DFT results

ordered MnI1.5Cl0.5 (space group No. 5), element: Mn by r2SCAN+U+V → average linear-response Hubbard U (r2SCAN) 3.84 eV, average metal–ligand intersite Hubbard V from linear response (r2SCAN) -0.31 eV
Co3F8 (space group No. 12), element: Co by r2SCAN+U+V → average linear-response Hubbard U (r2SCAN) 5.89 eV, average metal–ligand intersite Hubbard V from linear response (r2SCAN) 0.80 eV
MnPd2F6 (space group P-31m), element: Pd by r2SCAN+U+V → average linear-response Hubbard U (r2SCAN) 4.08 eV, average metal–ligand intersite Hubbard V from linear response (r2SCAN) 0.82 eV
F4FeLi (space group No. 109), element: Fe by r2SCAN+U+V → average linear-response Hubbard U (r2SCAN) 3.89 eV, average metal–ligand intersite Hubbard V from linear response (r2SCAN) 0.95 eV